Formula	Symmetry	System	Functional	Result
cobalt gallium germanide Co2GaGe2	P-3m1	(01-11)-oriented surface, top layer Ge, then Co	DFT (r2SCAN)	work function 4.62 eV
SrTiO3	P21/m	(001) surface, ending in O over Sr	DFT (r2SCAN)	surface energy 0.54 J/m2